Crystal  Symmetry  System  Theory  Remark  Result
CsPbSnBr5  Fmmm  -  DFT (r2SCAN)  doubtful: it includes the strain energy of another functional's geometry  ΔE<sub>f</sub> -1.37 eV atom⁻¹
ordered Zr<sub>0.75</sub>Hf<sub>0.25</sub>O<sub>2</sub>  I-42m  -  DFT (PBE)  -  CBM effective mass 0.84 m0
SnHfGe2  R3m  -  vdW-DF2  doubtful  D(E) averaged from about 0.2 eV below to about 0.2 eV above E<sub>F</sub> 0.133 states/eV per atom
Ta<sub>2</sub>SrLi<sub>2</sub>S<sub>7</sub>  I4/mmm  at 8 gigapascals  DFT (PBE)  doubtful: the average over energy may be far from the value at the Fermi level itself, and can even change the other way  D(E) averaged from about 0.4 eV below to about 0.4 eV above E<sub>F</sub> 0.144 states/eV per atom
AuCs<sub>2</sub>PI<sub>6</sub>  P4/mmm  -  DFT (PBEsol)  -  V/N 36.7 Å³/atom
Nb7Co6  R-3m  +0.5% uniaxial strain along [0001]  DFT (PBEsol)  -  a-axis lattice constant 4.905 Å; lattice constant c 25.87 Å; mass density 9.277 g cm⁻³; average nearest-neighbour interatomic distance 2.519 Å; shortest Nb–neighbor distance in the first coordination shell 2.494 Å; longest Nb–X distance (X = first-shell neighbor) 3.119 Å
Mo<sub>2</sub>WS<sub>6</sub>  Cm  -1.5% strain applied along the [010] axis  PBE+D3(BJ)  -  a-axis lattice constant 15.09 Å; cell parameter along the b axis 3.107 Å; lattice constant c 7.056 Å; mass density 6.134 g cm⁻³; average nearest-neighbour interatomic distance 2.394 Å; shortest W–neighbor distance in the first coordination shell 2.397 Å
TiVGeSi<sub>3</sub>  C2  -  DFT (PBE)  -  V/N 13.9 Å³/atom